1. bare NiAl(110), surface Ni atom (bonded to 6 Al and 4 Ni, and to O of the adsorbate; 0.2 Å below the adsorbate-free surface's top heavy atom; one of 2 alike) beside reacted H2O2 (split into 2 × OH (on Al and Ni)), coverage 1.08 per nm²: r2SCAN+rVV10 (remark: other products may be lower) shortest Ni–Al bond length 2.37 angstrom, d_max(Ni–Al) 2.67 angstrom, minimum bond distance r_min(Ni–Ni) 2.67 angstrom, longest Ni-Ni bond distance 2.91 angstrom, r(Ni_surf–O_ads) 2.12 angstrom